Calculated properties

Sc2Al3InN6 (space group C2/m); LDA (remark: doubtful: it includes the strain energy of another functional's geometry); energy of mixing ΔE_mix (reference states: Sc5InN6 and Al5InN6, both in space group C2/m) 138.3 meV atom⁻¹